* rutile GeO2 [P42/mnm], Y on Ge's site, charge 0, spin 1/2, about Cs symmetry, nucleus: Ge with 6 O at 1.79 to 1.93 Å, 1.93 Å from the atom with the most spin: hybrid DFT (HSE06) (remark: the isotropic part lacks core polarization) isotropic ⁷³Ge hyperfine coupling a 7.21 MHz, axial ⁷³Ge hyperfine coupling b (A∥ = a + 2b) 0.22 MHz
* diamond-cubic Ge [Fd-3m], interstitial H, at the measured lattice, charge 0, spin 1/2, about D3d symmetry, nucleus: Ge with 4 Ge at 2.43 to 2.45 Å, 5.92 Å from the atom with the most spin, mean of 6 alike: DD-PBE0 on HSE06 geometries (remark: this charge is never the stable one; probably depends on the cell's size; the isotropic part lacks core polarization) isotropic ⁷³Ge hyperfine coupling a -15.2 MHz, axial ⁷³Ge hyperfine coupling b (A∥ = a + 2b) -0.18 MHz
* zinc-blende Si$_{0.5}$Ge$_{0.5}$, cobalt in an interstitial position (Co$_{\mathrm{i}}$), an ordered alloy, charge 0, spin 3/2, about Td symmetry, nucleus: Ge with 4 Si at 2.40 Å, 4.81 Å from the atom with the most spin, mean of 4 alike: DD-PBE0 on HSE06 geometries (remark: the isotropic part lacks core polarization) isotropic ⁷³Ge hyperfine coupling a -3.04 MHz, axial ⁷³Ge hyperfine coupling b (A∥ = a + 2b) -0.05 MHz